Q: What does r²SCAN+rVV10 give for the (100) surface plane of BaSrSb3 (barium strontium antimonide) (space group Pnna)?
A: The E_surf is 0.5 J/m2.